r²SCAN+U gives Mg4Ni2SiO8 (I4/mmm) a ΔHf of -2.58 eV atom⁻¹.